Computed values

rhombohedral germanium telluride, +1% uniaxial strain along [1-100] | DFT (PBEsol) | min. optical phonon freq. at Γ (imag. as negative) 62.09 cm⁻¹
Ba2ZnIn (P4/mmm) | DFT (PBEsol) | bulk resistivity × MFP, directional mean 20.88 10⁻¹⁶ Ω m² | in-plane ρλ product 26.84 10⁻¹⁶ Ω m² | ρλ along the c-axis 14.46 10⁻¹⁶ Ω m² | Voigt-Reuss-Hill Poisson ratio ν_VRH 0.233 | longitudinal wave speed cL in a polycrystal 2.925 km s⁻¹ | transverse sound velocity vt of the polycrystalline aggregate 1.726 km s⁻¹
β-magnesium silicide, -3.6% uniaxial strain along [001] | PET-MAD-S 1.6 (machine-learned potential) | energy relative to the unstrained structure 10.82 meV/atom | uniaxial stress σ (positive in tension) -4.594 GPa
Y3Sc3RhSi2 (P-62m) | DFT (PBEsol) | theoretical electronic band gap 0.00 eV
Mg2AgSb (Fm-3m) | DFT (PBEsol) | formation energy -0.15 eV per atom
C15 LaCo2 (Fd-3m) | DFT (r2SCAN) | volume 16.4 Å3/atom
ordered In0.75Ga0.25P0.25Sb0.75 (Amm2) | DFT (r2SCAN) | formation energy -0.19 eV per atom
ordered BeSn0.5Ge0.5BiAs (C2) | hybrid DFT (HSE06) | formation energy 0.02 eV per atom
ordered Rb0.25K0.5Na0.25Br (P2/m), +1.5% biaxial strain in the (001) plane | DFT (r2SCAN) | energy relative to the unstrained structure 1.092 meV/atom | average in-plane normal stress (+ tensile, − compressive) 0.327 GPa
Zn2La2CuAgP4 (Cm) | DFT (PBEsol) (remark: doubtful: the gap is so narrow that the bands may be crossed or inverted) | theoretical electronic band gap 0.09 eV
ordered In2S0.5Se1.5Te (R3m) | rVV10 | formation energy -0.38 eV per atom
Mg3Co2Cu (Cmmm) | DFT (PBEsol) | Debye temperature derived from elastic moduli 453.0 K
BaMg3Te4 (P6_3/mmc) | DFT (PBEsol) | volume 29.1 Å3/atom
LaIrNi (P-6m2) | PET-OMat-S (machine-learned potential) (remark: without LO-TO splitting) | highest phonon wavenumber at q = 0 (without LO–TO splitting) 256 cm⁻¹
KLi2LaAs2 (C2/m) | hybrid DFT (HSE06) | a 7.700 Å | b-axis lattice constant 4.447 Å | lattice parameter c 8.663 Å | crystallographic density Dx 3.826 g/cm³ | average nearest-neighbour interatomic distance 2.812 Å | mean nearest-neighbour (NN) distance of lanthanum for a coordination number of 12 3.233 Å
Ga3AlBP5 (R3m), -2.25% uniaxial strain along [11-20] | DFT (r2SCAN) | min. optical phonon freq. at Γ (imag. as negative) 64.05 cm⁻¹